Computed values

reaction Ru(PhEt)(chd)* + O* → Ru(cyclo[C(CHCH3)CHCHCHCHCH])(chd)* + OH* on Ru(0001) precovered with 5.0 O per nm², 1.59 nm² cell, PhEt: ethylbenzene, chd: 1,3-cyclohexadiene by RPBE//rev-vdW-DF2 (remark: the clean surface's cell may differ in width) => change in apparent activation energy relative to the clean surface, both measured from the gas phase 0.70 eV
reaction Ir(EtCp)(cod)* → Ir(cod)* + (EtCp)* on Ir(111) precovered with 0.6 (EtCp) per nm², 1.61 nm² cell, cod: 1,5-cyclooctadiene by RPBE//rev-vdW-DF2 (remark: a lower path, on which other bonds change too, may exist; the saddle is mainly another motion than the bond's breaking; it binds differently on the clean surface; the clean surface's value is doubtful) => change in apparent activation energy relative to the clean surface, both measured from the gas phase 0.44 eV
dissociation of adsorbed MoF₆ into adsorbed MoF₅ and F on NH-precovered Mo(110) (5.3 NH per nm²), slab cell with a surface area of 1.12 nm² by RPBE//rev-vdW-DF2 (remark: the layer rearranges into a higher form than its reference, and a lower one may exist; DFT didn't follow the whole path; the saddle is mainly another motion than the bond's breaking; the clean surface's value is doubtful) => change in apparent activation energy relative to the clean surface, both measured from the gas phase -0.29 eV
reaction RhCp(CO)2* → Rh(cyclo[CCHCHCHCH])(CO)2* + H* on Rh(111) precovered with 5.7 CO per nm², slab cell with a surface area of 1.57 nm² by rev-vdW-DF2 (remark: this method missed its lab check on clean surfaces' barriers; the barrier may be too high, as the path starts above the reactants' lowest state; the clean surface's value is doubtful; the clean surface's cell may differ in width) => change in apparent activation energy relative to the clean surface, both measured from the gas phase 0.05 eV
reaction AlH3(N(CH3)3)* → AlH3* + N(CH3)3* on Al/Ni-terminated NiAl(110) precovered with 2.4 acac per nm², 1.64 nm² cell, acac: acetylacetonate by optB88-vdW//rev-vdW-DF2 (remark: the same calculation in rev-vdW-DF2 missed its lab check on clean surfaces' barriers; the clean surface's cell may differ in width; the clean surface's value is doubtful) => change in apparent activation energy relative to the clean surface, both measured from the gas phase -0.28 eV
reaction SiH4* → SiH3* + H* on Ni/Si-terminated NiSi(111) precovered with 1.9 acac per nm², 1.54 nm² cell, acac: acetylacetonate by r2SCAN+rVV10//rev-vdW-DF2 (remark: the same calculation in rev-vdW-DF2 missed its lab check on clean surfaces' barriers; the clean surface's cell may differ in width; the clean surface's value is doubtful) => change in apparent activation energy relative to the clean surface, both measured from the gas phase -0.01 eV
reaction Cu(acac)2* → Cu(acac)* + acac* on Al-terminated θ-CuAl2(001) precovered with 2.7 C2H5 per nm², 1.83 nm² cell, acac: acetylacetonate by optB88-vdW//rev-vdW-DF2 (remark: the same calculation in rev-vdW-DF2 missed its lab check on clean surfaces' barriers; the saddle has no imaginary mode on a rigid slab; the surface itself rearranges; the clean surface's value is doubtful; it binds differently on the clean surface) => change in apparent activation energy relative to the clean surface, both measured from the gas phase -0.07 eV
reaction TiBr4* → TiBr3* + Br* on Si-terminated C54-TiSi2(111) precovered with 8.8 Br per nm², slab cell with a surface area of 1.36 nm² by rev-vdW-DF2 (remark: this method missed its lab check on clean surfaces' barriers; the layer has a lower arrangement that the search missed; the barrier may be too high, as the path starts above the reactants' lowest state; the surface itself rearranges; the layer rearranges into a higher form than its reference, and a lower one may exist; the search may have missed a lower arrangement of the layer; may include a further rebuilding of the surface; the layer is metastable; DFT didn't follow the whole path; it binds differently on the clean surface) => change in apparent activation energy relative to the clean surface, both measured from the gas phase 2.99 eV